Computed values

Q: What does PBEsol give for SrSiO3 [Pm-3m]?
A: The refractive index by PBEsol's electronic permittivity is 1.98 and the lowest phonon that joins the band edges is 23.7 meV.
In experiments on SrSiO3 (monoclinic), the refractive index is 1.599 (at 589 nm, smaller of two listed indices).